We ran LDA on MnFePtNi (Cmmm, #65) (pressurized to 1.5 GPa) and found that its longest Mn–neighbour distance in the first coordination sphere is 2.103 Å and its volumetric strain is -0.601 %.

We ran PBEsol on Mn2Fe3Ni7 (Fmmm) (-0.5% biaxial strain in the (001) plane) and found that its longest Mn–neighbour distance in the first coordination sphere is 2.561 Å and its εzz (z normal to the (001) plane) is 0.373 %.

We ran PBE on MnFeNi2P2 (Pmn21, #31) (uniaxial strain ε = +1% along [100]) and found that its longest Mn–neighbour distance in the first coordination sphere is 2.389 Å and its average transverse strain is -0.349 %.

When MnSiN2 (Pna21, #33) (+2.4% (001) biaxial strain) is calculated with PBEsol, the longest Mn–neighbour distance in the first coordination sphere is 2.107 Å and the εzz (z normal to the (001) plane) is -1.853 %.

When MnFe3Pt2Pd2 (Pmmm, #47) (uniaxial strain ε = -1.2% along [100]) is calculated with PBEsol, the longest Mn–neighbour distance in the first coordination sphere is 2.703 Å.

When MnFe3 (Pmm2) (+1.6% biaxial strain in the (010) plane) is calculated with PBEsol, the longest Mn–neighbour distance in the first coordination sphere is 2.498 Å and the εzz (z normal to the (010) plane) is -0.784 %.

We ran PBEsol on Mn2CoO3 (Immm, #71) (-1.6% (001) biaxial strain) and found that its longest Mn–neighbour distance in the first coordination sphere is 2.133 Å and its εzz (z normal to the (001) plane) is 2.021 %.

We ran PBEsol on MnCoSb4 (P2/m, #10) (uniaxial strain ε = +2% along [100]) and found that its longest Mn–neighbour distance in the first coordination sphere is 2.612 Å and its average transverse strain is -0.820 %.

When MnCoB4 (Pmm2, #25) (+2.4% (001) biaxial strain) is calculated with PBEsol, the longest Mn–neighbour distance in the first coordination sphere is 2.116 Å and the εzz (z normal to the (001) plane) is -0.708 %.

When Mn2STe (P21/m, #11) (uniaxial strain ε = -0.8% along [001]) is calculated with PBE, the longest Mn–neighbour distance in the first coordination sphere is 2.875 Å and the average transverse strain is 0.203 %.

We ran PBE on MnCoB2 (Pmn21, #31) (uniaxial strain ε = +0.8% along [100]) and found that its longest Mn–neighbour distance in the first coordination sphere is 2.202 Å and its average transverse strain is -0.262 %.

When Fe3CoMn3 (Cm) (+0.5% biaxial strain in the (100) plane) is calculated with PBEsol (remark: doubtful), the longest Mn–neighbour distance in the first coordination sphere is 2.448 Å and the εzz (z normal to the (100) plane) is -0.478 %.